Calculated properties

compound, symmetry, method, ΔEf [eV per atom]
ordered In0.4Ga0.6As, #160, AM05, -0.25